Simulation summary

- GeHCl3 (Pnma), species: HCl: r2SCAN+D4 average E<sub>des</sub> (full HCl desorption) 0.50 eV per molecule, relative mass loss Δm/m<sub>0</sub> on full HCl removal 20.3 %